DFT results

[LAK] Fe2P-type Pt2Ge (P-62m): density of states within about 0.2 eV of the Fermi energy = 0.196 states/eV per atom
[PBEsol] CrCo3 (Pm-3m), on the lattice of CrPd3: density of states within about 0.4 eV of the Fermi energy = 1.883 states/eV per atom, spin polarization ratio near the Fermi energy = -37.98 %, highest Γ-point phonon frequency of the simulation cell = 150.0 1/cm, maximum atom-resolved spin moment = 3.233 μB
[rVV10] BeS (beryllium sulfide) (P-3m1): frequency of the lowest Γ-point optical mode (negative values denote imaginary frequencies) = 159.4 1/cm
[revTPSS] Ta4NiCo (I422), +1.5% uniaxial strain along [001]: density of states within about 0.2 eV of the Fermi energy = 0.956 states/eV per atom
[WC] HfTaIr2 (Pm): density of states within about 0.2 eV of the Fermi energy = 0.602 states/eV per atom, mean Fermi velocity ⟨vF⟩ = 3.914 10⁵ m/s
[MS-B86bl] Rb3Cr3Se2S4 (P1) (remark: doubtful: it includes the strain energy of another functional's geometry): mixing energy relative to RbCrSe2 and RbCrS2 in the R3m structure = 8.567 meV per atom
[PET-OMat-S (machine-learned potential)] TiNbSi (P4/nmm) (remark: without LO-TO splitting): ω_max(Γ) = 365 1/cm
[DD-RSH-CAM] MgBi2HfO6 (R3), +4.5% shear strain between [11-20] and [0001] (remark: doubtful: the k-points may have missed a band edge, or a crossing of bands): calculated energy gap = 5.2 eV
[r2SCAN+SOC] HfPdCuGa2 (I-4m2): density of states within about 0.2 eV of the Fermi energy = 0.619 states/eV per atom
[r2SCAN] KLaS2 (potassium lanthanum sulfide) (R-3m), -1.5% uniaxial strain along [1-100] (remark: without LO-TO splitting): ω_max(Γ) = 246 1/cm
[rev-vdW-DF2] Lu2TaNbSe8 (C2): V/N = 24 Å3/atom
[PBEsol+SOC] K2CrOCl5 (Cm): total magnetic moment per atom = 0.1 μB per atom
[SevenNet-l3i5 (machine-learned potential)] InNiVBr6 (P312) (remark: not the ground state; doubtful: it relaxed to a cell whose proportions differ from the given one's by over 8%; without LO-TO splitting): ω_max(Γ) = 224 1/cm
[HSE06] HfTi2C3 (P-3m1), at 5 GPa: V/N = 13 Å3/atom
[LDA] Ag2AuCu (P4/mmm): V/N = 15 Å3/atom
[mBEEF] YBi3O4Se2 (Amm2): orientationally averaged effective hole mass (harmonic average) = 0.535 m_0, mixing energy relative to Bi2O2Se and Y2O2Se in the I4/mmm structure = 2.420 meV per atom
[SG4] Ca3AlN3 (P4/mmm): V/N = 16 Å3/atom
[r2SCAN] YPd (Cmcm), -2.4% uniaxial strain along [010]: V/N = 22 Å3/atom
[r2SCAN] Ta2VN3 (Amm2): density of states within about 0.2 eV of the Fermi energy = 0.070 states/eV per atom
[PET-OMAD-S (machine-learned potential)] MgCdPt2In2 (P-4m2), -1% biaxial strain in the (001) plane (remark: without LO-TO splitting): ω_max(Γ) = 236 1/cm
[WC] Mg2WRh3 (P4/mmm): V/N = 15 Å3/atom
[LDA] BeZnPbSiAs4 (I-4), on the lattice of BeZnGeSiAs4: calculated energy gap = 0.0 eV
[PET-OMAD-S (machine-learned potential)] HfTi2Ru3 (P4/mmm): frequency of the lowest Γ-point optical mode (negative values denote imaginary frequencies) = 87.12 1/cm
[r2SCAN+SOC] HfTiMoNi (P4mm) (remark: doubtful): mean Fermi velocity ⟨vF⟩ = 3.282 10⁵ m/s